DFT results

## IrSbTe(001) surface in P2₁3, #198, slab thickness = 6.4 Å
PET-MAD-S 1.6 (machine-learned potential) results
surface energy: 1.1 J/m²

## Ba₂La₂ZnW₂O₁₂ in R3̄, #148, substitutional niobium on the tungsten site, 1/4 substitution
HSE06 results
remark: doubtful: it includes the strain energy of another functional's geometry
substitution energy: 0.7 eV

## Co₂PdNi₂ in R3̄m, #166
EAM (force field) results
shear modulus (Hill average): 58.13 GPa
Young's modulus (Hill average): 155.8 GPa
elastic constant C11: 264.1 GPa
elastic constant C12: 124.8 GPa
elastic constant C13: 102.5 GPa
elastic constant C33: 276.4 GPa

## RbKHgTe in F4̄3m, #216, substitutional strontium on the potassium site, 1/8 substitution
MS-B86bl results
remark: doubtful: it includes the strain energy of another functional's geometry
substitution energy: 0.1 eV

## ordered HfS₁.₆Se₀.₄ in C2/m, #12, 2D sheet, layer count 1
r²SCAN+rVV10 results
electron affinity: 5.0 eV

## NbOBr₂ in P1̄, #2, 2D sheet, layer count 1
TM results
remark: doubtful
hole mass (harmonic mean over directions): 5.294 m_e

## HgGa2Te2Se2 in P1
PBEsol results
bulk modulus: 33 GPa

## ordered Ba₀.₅Sr₀.₅SeO₄ in R3̄, #148, substitutional nitrogen on the oxygen site (4-fold site), dopant: N, 12.5%
r²SCAN results
net spin moment of the cell: 1 μB
largest spin moment on one atom: 0.625 μB

## B2 NiAl
LDA results
density of states within about 0.4 eV of the Fermi level: 0.424 states/eV per atom

## PbSnS₂ in R3̄m, #166, substitutional antimony on the tin site, 1/7 substitution
rVV10 results
remark: doubtful: it includes the strain energy of another functional's geometry
substitution energy: 1.2 eV

## HgF₂(110) surface in Fm3̄m, #225, slab thickness = 15.7 Å
vdW-DF results
electron affinity: 6.1 eV

## Mg₃Y₃Rh₂Zn in P6̄2m, #189
PBEsol results
bulk modulus: 77 GPa